DD-RSH-CAM predicts that the P<sub>i</sub> defect in aluminum arsenide has a nearest-neighbor P-Al distance (charge state -1) of 2.23 Å.